DFT results

Formula	Space group	Case	Theory	Remark	Result
PtSi4C4Sn	P3m1, #156	+0.5% equibiaxial strain in (11-20)	r2SCAN meta-GGA	-	D(E) averaged from about 0.2 eV below to about 0.2 eV above EF 0.134 states/eV per atom; total energy per atom referenced to zero strain 0.769 meV per atom; mean in-plane stress (negative in compression) 2.019 GPa
TaRuAs	F-43m, #216	-	r2SCAN meta-GGA	-	volume per atom 17.5 Å^3/atom
ZnBe4S2Se3	Imm2, #44	-	PET-MAD-S 1.6 (machine-learned potential)	-	bulk modulus B 80 GPa
ordered FrRb3Te0.5Se1.5	Fmm2, #42	-	PET-MAD-S 1.6 (machine-learned potential)	-	VRH shear modulus G 6.19 GPa; isotropic Young's modulus in the Voigt–Reuss–Hill (VRH) scheme 16.19 GPa; highest zone-center phonon frequency of the computed cell 100.2 1/cm; energy of mixing ΔE_mix (reference states: FrRb3Te2 and FrRb3Se2, both in space group P-4m2) 4.490 meV per atom; Poisson's ratio from the Hill-averaged bulk and shear moduli 0.308; polycrystalline P-wave velocity 2.406 km s⁻¹
Pt2Zn5Au	I4/mmm, #139	-	DFT (PBEsol)	-	ΔHf -0.34 eV atom⁻¹
SnSiO4	P-421m	-	PET-MAD-S 1.6 (machine-learned potential)	-	volume per atom 9.8 Å^3/atom
Ba2Al3Sn	Pmm2	-	PET-OMat-S (machine-learned potential)	-	ΔHf -0.35 eV atom⁻¹
TiRhZn	C2/c	-	r²SCAN+SOC	-	D(E) averaged from about 0.2 eV below to about 0.2 eV above EF 0.579 states/eV per atom
SrPdO3	P63mc, #186	-	DFT (PBEsol)	-	ΔHf -1.51 eV atom⁻¹
BaMgTe2	R-3m, #166	-	PET-MAD-S 1.6 (machine-learned potential)	-	lowest q = 0 optical phonon frequency ν_opt (minus sign if imaginary) 83.94 1/cm
ordered Cs1.5Rb0.5AuP	Pm, #6	+3% equibiaxial strain in (001), other strain components zero	r²SCAN-L	-	theoretical bandgap energy 1.04 eV
ordered Si0.4375Ge0.5625	P3m1, #156	ε_[0001] = +0.8%, uniaxial	GW (G₀W₀@r²SCAN)	-	theoretical bandgap energy 0.70 eV
SnCd5Se5Te	P3m1, #156	-	HSE06 hybrid DFT	doubtful: it includes the strain energy of another functional's geometry	ΔHf -0.53 eV atom⁻¹
ordered InSb0.75As0.25	Pm-3m, #221	-	DFT (PBEsol)	-	bulk modulus B 60 GPa
TiNiGe	P-62m, #189	-	MACE-MPA-0 (machine-learned potential)	-	ΔHf -0.65 eV atom⁻¹
ordered Cs0.25Rb0.75Br2	Cm, #8	-	DFT (PBEsol)	-	volume per atom 41.0 Å^3/atom